DFT results

Within r2SCAN, rubidium indium hydride (RbInH2) (Cmcm, orthorhombic) is found to have a Vzz(Rb) of 2.41 ×10²¹ V/m², an asymmetry parameter η of the Rb EFG tensor of 0.69, an absolute value of eQV_zz/h at the rubidium nucleus of 7.77 MHz, a highest Rb NQR frequency of 4.18 MHz, a Vzz(In) of 7.09 ×10²¹ V/m² and an asymmetry parameter η of the In EFG tensor of 0.06.

lanthanum rhodium selenide (La6RhSe5) (C2/m, monoclinic) was studied in r²SCAN+rVV10, where its Vzz(Rh) equals -5.41 ×10²¹ V/m² and its asymmetry parameter η of the Rh EFG tensor equals 0.15.

LaMnO3 (Pm-3m) was studied in r²SCAN+U, where its Vzz(La) equals 0.00 ×10²¹ V/m², its Vzz(Mn) equals 0.00 ×10²¹ V/m², its Vzz(O) equals 4.57 ×10²¹ V/m², its asymmetry parameter η of the O EFG tensor equals 0.00, its absolute value of eQV_zz/h at the oxygen nucleus equals 2.83 MHz and its highest O NQR frequency equals 0.849 MHz.

Within r²SCAN+rVV10, RbTeSe (C2, monoclinic) is found to have a Vzz(Te) of -81.4 ×10²¹ V/m², an asymmetry parameter η of the Te EFG tensor of 0.27, a Vzz(Se) of 51.2 ×10²¹ V/m² and an asymmetry parameter η of the Se EFG tensor of 0.27.

In2Mg2SeS4 (P-3m1, trigonal) was studied in r²SCAN+rVV10, where its Vzz(Mg) equals 0.188 ×10²¹ V/m², its asymmetry parameter η of the Mg EFG tensor equals 0.00, its absolute value of eQV_zz/h at the magnesium nucleus equals 0.906 MHz, its highest Mg NQR frequency equals 0.272 MHz, its Vzz(In) equals -11.0 ×10²¹ V/m² and its asymmetry parameter η of the In EFG tensor equals 0.00.

intermetallic La3Ru2Ga3 (C2/m, monoclinic) was studied in r2SCAN, where its Vzz(Ru) equals 17.9 ×10²¹ V/m², its asymmetry parameter η of the Ru EFG tensor equals 0.71, its absolute value of eQV_zz/h at the ruthenium nucleus equals 199 MHz and its highest Ru NQR frequency equals 55.2 MHz.

intermetallic YNiAl (Pbcm, orthorhombic) was studied in r2SCAN, where its Vzz(Al) equals -1.82 ×10²¹ V/m², its asymmetry parameter η of the Al EFG tensor equals 0.17, its absolute value of eQV_zz/h at the aluminum nucleus equals 6.47 MHz and its highest Al NQR frequency equals 1.93 MHz.

Within r²SCAN+rVV10, C15H10ClFO (P-1, triclinic) is found to have a Vzz(O) of -17.2 ×10²¹ V/m², an asymmetry parameter η of the O EFG tensor of 0.12, an absolute value of eQV_zz/h at the oxygen nucleus of 10.7 MHz, a highest O NQR frequency of 3.19 MHz, a Vzz(Cl) of 34.6 ×10²¹ V/m² and an asymmetry parameter η of the Cl EFG tensor of 0.18.

sodium calcium bismuth oxide (Na2Ca3BiO6) (C2/m, monoclinic) was studied in r2SCAN, where its Vzz(Na) equals 0.28 ×10²¹ V/m², its asymmetry parameter η of the Na EFG tensor equals 0.09, its absolute value of eQV_zz/h at the sodium nucleus equals 0.707 MHz, its highest Na NQR frequency equals 0.354 MHz, its Vzz(Bi) equals -6.74 ×10²¹ V/m² and its asymmetry parameter η of the Bi EFG tensor equals 0.58.

intermetallic MgZrZnGa (Pmmm, orthorhombic) was studied in r2SCAN, where its Vzz(Ga) equals 9.25 ×10²¹ V/m², its asymmetry parameter η of the Ga EFG tensor equals 0.41, its absolute value of eQV_zz/h at the gallium nucleus equals 38.3 MHz and its highest Ga NQR frequency equals 19.7 MHz.

cadmium ruthenium fluoride (CdRuF6) (R-3, rhombohedral) was studied in r2SCAN, where its Vzz(Cd) equals -3.11 ×10²¹ V/m², its asymmetry parameter η of the Cd EFG tensor equals 0.79, its Vzz(Ru) equals 24.3 ×10²¹ V/m², its asymmetry parameter η of the Ru EFG tensor equals 0.08, its absolute value of eQV_zz/h at the ruthenium nucleus equals 270 MHz and its highest Ru NQR frequency equals 80.9 MHz.

Within r²SCAN+rVV10, thallium gallium hafnium bromide (TlGaHfBr6) (P-31c, trigonal) is found to have a Vzz(Tl) of 2.20 ×10²¹ V/m², an asymmetry parameter η of the Tl EFG tensor of 0.00, a Vzz(Ga) of 0.81 ×10²¹ V/m², an asymmetry parameter η of the Ga EFG tensor of 0.00, an absolute value of eQV_zz/h at the gallium nucleus of 3.34 MHz and a highest Ga NQR frequency of 1.67 MHz.

Within r²SCAN+rVV10, CdBiO2Br (P2_1/m, monoclinic) is found to have a Vzz(Bi) of -46.0 ×10²¹ V/m², an asymmetry parameter η of the Bi EFG tensor of 0.36, an absolute value of eQV_zz/h at the bismuth nucleus of 469 MHz, a highest Bi NQR frequency of 77.4 MHz, a Vzz(Cd) of 9.92 ×10²¹ V/m² and an asymmetry parameter η of the Cd EFG tensor of 0.39.

Within r2SCAN, CdNaAsO4 (Pnma, orthorhombic) is found to have a Vzz(Na) of 1.08 ×10²¹ V/m², an asymmetry parameter η of the Na EFG tensor of 0.48, an absolute value of eQV_zz/h at the sodium nucleus of 2.71 MHz, a highest Na NQR frequency of 1.40 MHz, a Vzz(Cd) of 6.95 ×10²¹ V/m² and an asymmetry parameter η of the Cd EFG tensor of 0.10.

intermetallic Nb6FeCo (Pm-3, cubic) was studied in r2SCAN, where its Vzz(Nb) equals 14.1 ×10²¹ V/m², its asymmetry parameter η of the Nb EFG tensor equals 0.09, its absolute value of eQV_zz/h at the niobium nucleus equals 109 MHz, its highest Nb NQR frequency equals 18.2 MHz, its Vzz(Co) equals 0.00 ×10²¹ V/m² and its Vzz(Fe) equals 0.00 ×10²¹ V/m².

Within r2SCAN, LiK5Ge2O7 (P2_1/c, monoclinic) is found to have a Vzz(Li) of 0.16 ×10²¹ V/m², an asymmetry parameter η of the Li EFG tensor of 0.81, an absolute value of eQV_zz/h at the lithium nucleus of 0.155 MHz and a highest Li NQR frequency of 0.086 MHz.

Within r2SCAN, YZn3Si (I4mm) is found to have a Vzz(Y) of 4.12 ×10²¹ V/m², an asymmetry parameter η of the Y EFG tensor of 0.00, a Vzz(Si) of 0.45 ×10²¹ V/m² and an asymmetry parameter η of the Si EFG tensor of 0.00.

NaZn(CO3)(OH) (Pc) was studied in r2SCAN, where its Vzz(C) equals 2.94 ×10²¹ V/m² and its asymmetry parameter η of the C EFG tensor equals 0.14.

Within r2SCAN, intermetallic Ba3NiZn2 (Pnma, orthorhombic) is found to have a Vzz(Ni) of 2.27 ×10²¹ V/m², an asymmetry parameter η of the Ni EFG tensor of 0.20, an absolute value of eQV_zz/h at the nickel nucleus of 8.87 MHz and a highest Ni NQR frequency of 4.47 MHz.

YAsS (I4/mmm) was studied in r2SCAN, where its Vzz(Y) equals 2.15 ×10²¹ V/m², its asymmetry parameter η of the Y EFG tensor equals 0.00, its Vzz(As) equals -31.4 ×10²¹ V/m², its asymmetry parameter η of the As EFG tensor equals 0.11, its absolute value of eQV_zz/h at the arsenic nucleus equals 236 MHz and its highest As NQR frequency equals 118 MHz.

lithium copper phosphide (Li2CuP) (P6_3/mmc, hexagonal) was studied in r2SCAN, where its Vzz(Li) equals 0.00 ×10²¹ V/m², its Vzz(Cu) equals 9.39 ×10²¹ V/m², its asymmetry parameter η of the Cu EFG tensor equals 0.00, its absolute value of eQV_zz/h at the copper nucleus equals 49.9 MHz, its highest Cu NQR frequency equals 25.0 MHz and its Vzz(P) equals -0.24 ×10²¹ V/m².

Within r2SCAN, lanthanum copper zinc silicide (La2CuZnSi2) (P-6m2, hexagonal) is found to have a Vzz(La) of -2.07 ×10²¹ V/m², an asymmetry parameter η of the La EFG tensor of 0.00, an absolute value of eQV_zz/h at the lanthanum nucleus of 10.3 MHz, a highest La NQR frequency of 2.21 MHz, a Vzz(Cu) of 8.19 ×10²¹ V/m² and an asymmetry parameter η of the Cu EFG tensor of 0.00.

Li2BaSb2 (I4/mmm) was studied in r²SCAN+rVV10, where its Vzz(Li) equals -0.033 ×10²¹ V/m², its asymmetry parameter η of the Li EFG tensor equals 0.00, its absolute value of eQV_zz/h at the lithium nucleus equals 0.032 MHz, its highest Li NQR frequency equals 0.016 MHz, its Vzz(Ba) equals 4.41 ×10²¹ V/m² and its asymmetry parameter η of the Ba EFG tensor equals 0.00.

intermetallic La3Ni2Al2 (Pbcm, orthorhombic) was studied in r2SCAN, where its Vzz(Ni) equals 8.20 ×10²¹ V/m², its asymmetry parameter η of the Ni EFG tensor equals 0.12, its absolute value of eQV_zz/h at the nickel nucleus equals 32.1 MHz and its highest Ni NQR frequency equals 16.1 MHz.

Within r²SCAN+rVV10, Y6PTe3Se2 (C2/m) is found to have a Vzz(P) of 0.11 ×10²¹ V/m², an asymmetry parameter η of the P EFG tensor of 0.92, a Vzz(Se) of -1.27 ×10²¹ V/m² and an asymmetry parameter η of the Se EFG tensor of 0.18.

Within r²SCAN+rVV10, lanthanum tin antimonide (La5SnSb4) (I4/m, tetragonal) is found to have a Vzz(Sn) of 4.81 ×10²¹ V/m², an asymmetry parameter η of the Sn EFG tensor of 0.00, a Vzz(Sb) of 0.75 ×10²¹ V/m², an asymmetry parameter η of the Sb EFG tensor of 0.02, an absolute value of eQV_zz/h at the antimony nucleus of 9.85 MHz and a highest Sb NQR frequency of 2.95 MHz.

Within r²SCAN+U, lithium thallium neptunium chloride (LiTlNpCl6) (P-31c, trigonal) is found to have a Vzz(Li) of -0.009 ×10²¹ V/m², an asymmetry parameter η of the Li EFG tensor of 0.00, an absolute value of eQV_zz/h at the lithium nucleus of 0.0088 MHz, a highest Li NQR frequency of 0.0044 MHz, a Vzz(Tl) of -4.01 ×10²¹ V/m² and an asymmetry parameter η of the Tl EFG tensor of 0.00.

intermetallic Mg2AgAu5 (Pbam, orthorhombic) was studied in r2SCAN, where its Vzz(Mg) equals -0.13 ×10²¹ V/m², its asymmetry parameter η of the Mg EFG tensor equals 0.09, its absolute value of eQV_zz/h at the magnesium nucleus equals 0.606 MHz, its highest Mg NQR frequency equals 0.181 MHz, its Vzz(Ag) equals -4.03 ×10²¹ V/m² and its asymmetry parameter η of the Ag EFG tensor equals 0.63.

MnKAsCl6 (P312, trigonal) was studied in r²SCAN+U+rVV10, where its Vzz(K) equals -0.72 ×10²¹ V/m², its asymmetry parameter η of the K EFG tensor equals 0.00, its absolute value of eQV_zz/h at the potassium nucleus equals 1.05 MHz, its highest K NQR frequency equals 0.524 MHz, its Vzz(Mn) equals 0.24 ×10²¹ V/m² and its asymmetry parameter η of the Mn EFG tensor equals 0.00.

MgIn5S8 (F-43m) was studied in r2SCAN, where its Vzz(Mg) equals 0.00 ×10²¹ V/m².

Within r2SCAN, BaSr2O3 (Immm) is found to have a Vzz(Ba) of 8.54 ×10²¹ V/m², an asymmetry parameter η of the Ba EFG tensor of 0.54, an absolute value of eQV_zz/h at the barium nucleus of 48.7 MHz, a highest Ba NQR frequency of 25.5 MHz, a Vzz(Sr) of 2.37 ×10²¹ V/m² and an asymmetry parameter η of the Sr EFG tensor of 0.90.

Within r2SCAN, RaH2SiP4O14 (P-1) is found to have a Vzz(Ra) of 32.7 ×10²¹ V/m², an asymmetry parameter η of the Ra EFG tensor of 0.49, a Vzz(H) of 2.28 ×10²¹ V/m², an asymmetry parameter η of the H EFG tensor of 0.11, an absolute value of eQV_zz/h at the hydrogen nucleus of 0.157 MHz and a highest H NQR frequency of 0.123 MHz.